Crystal, Symmetry, Case, Method, Result
Bi5SbSe4Te5, Cm, +2.4% biaxial strain in the (001) plane, GFN1-xTB (tight binding), "energy relative to the unstrained cell 5.985 meV/atom; mean in-plane stress, positive in tension 1.393 GPa"
TiSi3C4, P-4m2, -1.2% uniaxial strain along [001], PBEsol, "energy relative to the unstrained cell 1.312 meV/atom; uniaxial stress, positive in tension -3.066 GPa"
Ba₂LaNbO₆, C2/m, -2% (001) biaxial strain, PBE, "energy relative to the unstrained cell 7.089 meV/atom; mean in-plane stress, positive in tension -3.487 GPa"
SnWO₅, Cc, "uniaxial [010] strain of -3%, laterally clamped", PBEsol, "energy relative to the unstrained cell 6.412 meV/atom; uniaxial stress, positive in tension -5.536 GPa"
BiAlO₃, R3m, "(0001)-plane biaxial strain: +2.4%, cell clamped out of plane", LDA, "energy relative to the unstrained cell 16.09 meV/atom; mean in-plane stress, positive in tension 9.472 GPa"
cubic STO, Pm3̄m, uniaxial strain ∥ [111]: +0.75%, rigid-ion Morse (force field), "energy relative to the unstrained cell 0.635 meV/atom; uniaxial stress, positive in tension 2.244 GPa"
SnSi₃Ge₄, P4̄m2, uniaxial strain ∥ [001]: -1.6%, GFN1-xTB (tight binding), "energy relative to the unstrained cell 1.209 meV/atom; uniaxial stress, positive in tension -0.979 GPa"
Sn₂GeTe₃, P3̄m1, +1% (0001) biaxial strain, MACE-MPA-0 (machine-learned potential), "energy relative to the unstrained cell 1.001 meV/atom; mean in-plane stress, positive in tension 0.518 GPa"
Ba₂ScGaO₄F₂, I4/mmm, -0.5% (110) biaxial strain, LDA, "energy relative to the unstrained cell 0.627 meV/atom; mean in-plane stress, positive in tension -1.307 GPa"
Fe₃RhCo₂, Pmma, uniaxial strain ∥ [001]: +1.6%, MACE-MPA-0 (machine-learned potential), "energy relative to the unstrained cell 1.345 meV/atom; uniaxial stress, positive in tension 2.112 GPa"
Hf₃ZrO₈, P4̄m2, "(100)-plane biaxial strain: -1.5%, cell clamped out of plane", PBE, "energy relative to the unstrained cell 6.672 meV/atom; mean in-plane stress, positive in tension -6.154 GPa"
ZrSi3O8, Fmm2, -1.5% biaxial strain in the (100) plane, CHGNet 0.3.0 (machine-learned potential), "energy relative to the unstrained cell 3.440 meV/atom; mean in-plane stress, positive in tension -1.774 GPa"